SF6 on θ = 0.25 ML O (hcp hollows, 2×2) on Ru(0001), coverage 0.99 per nm², intact
functional: r2SCAN+rVV10
remark: at best metastable, as a reacted form is lower in r2SCAN+rVV10
closest bonding distance of adsorbate F to surface Ru: 2.65 Å
maximum change in S–F bond length upon adsorption: 0.031 Å

amorphous InGaZnO_x (In/Ga/Zn molar ratio 2/1/2), O atom (bonded to 2 In, 1 Ga and 1 Zn; 3.92 Å from the defect) at interstitial H (charge +1; as a hydroxyl; nearest metals In at 2.5 Å, Zn at 2.7 Å, In at 2.8 Å, Ga at 2.9 Å and In at 3.1 Å)
functional: HSE06 on r2SCAN geometries
remark: such values missed their lab check; a learned potential made the glass; the sign means little, as η is near 1
oxygen-17 quadrupolar coupling C_Q: 3.20 MHz

gaseous LaCp2, name: bis(cyclopentadienyl)lanthanum
functional: PBE0-D3(BJ)//ωB97X-D3(BJ)
remark: not checked against measurements
IE_v: 4.60 eV
adiabatic ionization energy (AIE): 4.62 eV
VEA: 0.38 eV

aqueous SiF3-OSi(OH)3 + F⁻ reaction (Si–O cleavage, SiO2 cluster model), 3 further explicit waters, etchant at 1 mol/L, associative path
functional: DLPNO-CCSD(T)/CBS//B3LYP-D4 plus ωB97M-V/SMD solvation
remark: this method missed its lab check
Gibbs free energy barrier at 25 °C (largest rise from the reactants or any preceding minimum): 57.0 kJ/mol
log10 of the Eyring rate constant per bond (s⁻¹) at 25 °C and 1 M etchant: 2.8

CH3NC on β-Mo2N(001) with both Mo and N atoms in the terminating layer
functional: optB88-vdW//rev-vdW-DF2
remark: the same calculation in rev-vdW-DF2 missed its lab check
ΔE_form with CH4, NH3 and H2 gases as the energy reference: 1.52 eV

wurtzite GaN (P63mc), B_Ga-N_i complex, in its lowest form at each charge
functional: r²SCAN
remark: not checked against measurements
relaxation volume in charge state 0: -1.4 Å^3
strain derivative of the formation energy in charge state 0 under tensile biaxial strain in the (001) plane: -52 meV/%
minimum ∂E_form/∂ε over orientations, uniaxial tension along [100] with lateral relaxation, charge state 0: -71 meV/%
strain derivative of the defect formation energy for uniaxial stress along [100] (tensile strain positive), charge state 0, maximum over defect orientations: 89 meV/%

O at the coincidence interface of Ru(0001) with TiN(001), one solute atom per 1.01 nm², matched at 16:11 surface cells, rotated by 4.3°, TiN strained by 3.1% and -0.2%
functional: r²SCAN
remark: not checked against measurements; an idealized interface, with no sites tried inside the TiN
E_seg,FS (interstitial site in bulk Ru, solute on the Ru fracture surface, negative if favourable): -4.34 eV

clean Si(001)-(2×1) capped with a single atomic layer of Sb, reaction In (adatom) + Sb (top layer) → In (top layer) + Sb (adatom) (an adatom's exchange into the top layer), 2.36 nm² cell
functional: r2SCAN+rVV10
remark: not checked against measurements; its electronic state is in doubt
activation energy: 1.14 eV
activation energy of the reverse reaction starting from an intermediate: 0.51 eV

methylated amorphous SiO2 (a model of SiOCH), with 2.8 Si-CH3 and 1.4 OH per nm², carrying the product of O-H* + Ru(cymene)(chd) → O-Ru(cymene)(chd·H)*, reaction Ru(cymene)(chd·H)* + H2 → RuH(cymene)* + chd·H2, 1.45 nm² cell
functional: r2SCAN+rVV10
remark: one patch of a glass that a learned potential made; the slab may have a lower form
dTS(H–C) of the bond formed in the reaction: 1.63 Å
dTS(Ru–H) of the bond formed in the reaction: 1.65 Å
H-H distance at the transition state, for a bond that the reaction breaks: 1.06 Å
dTS(Ru–C) of the bond cleaved in the reaction: 2.31 Å
lower bound on the magnitude of the imaginary vibrational frequency at the transition state: 762 cm^-1
ZPE correction to the transition-state energy, relative to the separated reactants: 0.07 eV

amorphous InGaZnO_x (In/Ga/Zn molar ratio 1/3/2), O atom (bonded to 1 Ga and 3 Zn; to 1 Ga and 2 Zn without the defect; 3.96 Å from the defect) at an O vacancy holding two H (charge +2; as one H on metal and a hydroxyl; the missing O was bonded to 1 Ga and 3 Zn; nearest metals Ga at 1.7 Å, Zn at 2.1 Å, Zn at 2.2 Å, Zn at 2.7 Å and Ga at 3.0 Å)
functional: LAK on r2SCAN geometries
remark: such values missed their lab check; a learned potential made the glass; includes a lasting rearrangement of the glass; the sign means little, as η is near 1
oxygen-17 quadrupolar coupling C_Q: 2.60 MHz

monoclinic HfO2 (P21/c), Co_i center, net spin 0 μB at charge -1 and 1 μB at charge -2
functional: HISS
remark: a lower electronic state was found; one charge is never the lowest (negative U); one vibration describes it poorly; from an extrapolated curve; such values missed their lab check
Huang–Rhys S of the final charge state -2 after a vertical transition at the geometry of charge state -1: 36

gas-phase ion-pair formation e⁻ + HfEt(NMe2)3 → HfEt(NMe2)2⁺ (rearranged) + NMe2⁻ + e⁻
functional: B2GP-PLYP-D3(BJ)//ωB97X-D3(BJ)
remark: not checked against measurements
0 K thermochemical limit for the reaction: 9.09 eV

ordered Hf0.5Zr0.5O2 (Pc), Si_Hf-H_i complex, polar orthorhombic phase, Hf and Zr in alternate (001) planes, charge +1, C1 symmetry, local vibrational mode: the highest of 2, mainly a stretch of O-H
functional: r²SCAN
remark: the structure may be metastable in r2SCAN
KE(defect H)/KE(mode): 0.94
mode kinetic energy fraction on O at 0.98 Å from the defect's H: 0.06

Si at an Ta site in a-Ru37Ta37N26, mean over sites
functional: RPBE on r2SCAN geometries
remark: not checked against measurements; a learned potential made the glass; only 2 sites gave a value
substitution energy relative to bulk Si and bulk Ta: 1.46 eV

H2 adsorbed on Al-terminated θ-CuAl2(001) precovered with 4.8 N(CH3)2 per nm², 1.46 nm² cell
functional: RPBE//rev-vdW-DF2
remark: the same calculation in rev-vdW-DF2 missed its lab check on clean surfaces; the surface itself rearranges; the search may have missed a lower arrangement of the layer
ΔE_ads (negative for stable adsorption): 0.01 eV
adsorption energy penalty vs. the clean surface (positive = weaker binding): 0.00 eV

the aqueous cleavage of the Ge-Si bond of GeH2(SiH3)-SiH3 (a cluster model of SiGe) by H3PO4, 3 further explicit waters, etchant at 1 mol/L, direct path with no adduct
functional: ωB97M-V/C-PCM//B3LYP-D4
remark: this method missed its lab check
complexation free energy at 25 °C (reactant complex minus separated reactants): 37.5 kJ/mol
Gibbs free energy of the transition state (Ge–O formation, Ge–Si cleavage, 3 H transfers) relative to the separated reactants at 25 °C: 193.9 kJ/mol
Gibbs energy ΔG of the post-reactive complex relative to the reactants at infinite separation (25 °C): 13.2 kJ/mol

otherwise clean Si(001)-2×1, reaction SiHCl* → SiH* + Cl* (decomposition of an adsorbed fragment; the group's Cl moves to a surface Si atom that is two bonds from its site) bridging the two atoms of one dimer (Si and Si), 2.36 nm² cell
functional: rev-vdW-DF2//r2SCAN+rVV10
remark: not checked against measurements
energy change of the reaction: 0.03 eV

the gas-phase dissociative ionization e⁻ + TaOBr2 → TaBr2 + O⁺ + 2 e⁻
functional: ωB97M-V//ωB97X-D3(BJ)
remark: not checked against measurements; a ground state's spin is unsure
0 K thermochemical limit for the reaction: 21.85 eV

gaseous WCl5(OEt), name: pentachloro(ethoxo)tungsten
functional: binary-encounter-Bethe (BEB) theory on Hartree-Fock orbitals with an ωB97M-V threshold
remark: not checked against measurements; Hartree-Fock's electronic state may differ from DFT's
peak electron-impact total ionization cross section (TICS): 24.8 Å²
peak position of the electron-impact ionization cross section: 76 eV

β-Si3N4(0001) with 6.0 F and 6.0 NH per nm², recoil ejection of H from the surface, kick along the outward normal to the H atom, which has 1 H-N bond to the surface and lies 0.45 Å below the highest atom, 1.50 nm² cell at 0 K
functional: PBEsol on r2SCAN geometries
remark: not checked against measurements
rigid dissociation energy for loss of neutral H (no atoms relaxed): 5.14 eV

gas-phase reaction SiCl(CH3)3 + cyclo[CH2SiH2CH2SiH2] → Si(CH3)3(CH2SiH2CH2SiH2Cl), second reactant: a molecular model of a carbosilane ring of two Si; surface modeled: a low-k organosilicate
functional: PBE0-D3(BJ)//ωB97X-D3(BJ)
remark: not checked against measurements; another of the model's groups binds in the highest saddle, which may lie too low
activation enthalpy ΔH‡ at 298 K for the singlet pathway from isolated reactants: 188.4 kJ/mol

ligand exchange between [MoO4]²⁻ and H2O2 in water (yielding [MoO3(O2)]²⁻ + H2O), ligand, in any protonation state: peroxide
functional: PBE0-D3(BJ)/SMD//B3LYP-D4 with no outer waters
remark: not checked against measurements, and ωB97M-V/SMD's mean absolute error on binding constants is 8.1 log units
log K at 25 °C: 2.0

amorphous InGaZnO4 of low density (5.24 g/cm³), O atom (bonded to 2 Ga and 1 Zn; 2.46 Å from the defect) at an O vacancy (charge +2; the missing O was bonded to 1 In and 2 Zn; nearest metals Zn at 2.2 Å, In at 2.4 Å, Zn at 3.0 Å, Ga at 3.1 Å and Ga at 3.2 Å)
functional: r²SCAN
remark: not checked against measurements; a learned potential made the glass; without the cell's charged background, about 0.2 eV higher per unit of positive charge; with the core hole its sign may differ
initial-state chemical shift of the O 1s binding energy from its mean in the defect-free film: 0.62 eV
initial-state O 1s core-level binding energy shift relative to the same atom in the defect-free structure: 0.60 eV

zinc-blende-type GaN alloyed with Zn and Ta at cation fractions of 4.17% and 2.08%, respectively, stress-free, one quasi-random Ga45Zn2TaN48 cell
functional: r2SCAN+rVV10
remark: not checked against measurements
lattice constant a: 4.502 Å